Calculated properties

zinc-blende GaP, B atom occupying a Ga lattice site, zero net charge; PBEsol; shortest B–P distance around B (×4): 2.07 Å; B–P bond-stretching force constant (4 nearest P neighbours): 4.8 eV/Å²